Computed values

* 2H-aluminium nitride, point defect Mn$_{Al}$, charge +2, spin 1, about C3v symmetry, nucleus: Al with 4 N at 1.89 Å, 5.02 Å from the atom with the most spin: PBEsol on HSE06 geometries ²⁷Al nuclear quadrupole coupling constant (NQCC) -0.08 MHz, net spin within the atom's Voronoi cell 0.000 electrons
* theta-aluminum(III) oxide (C2/m), N$_{O}$–Hf$_{Al}$ center, charge -1, spin 1/2, on the Al site with 6 O at a mean 1.93 Å and the O site with 4 Al at a mean 1.93 Å, about Cs symmetry, nucleus: Al with 6 O at 1.83 to 2.02 Å, 4.44 Å from the atom with the most spin: PBEsol on HSE06 geometries ²⁷Al nuclear quadrupole coupling constant (NQCC) -4.88 MHz, net spin within the atom's Voronoi cell 0.010 electrons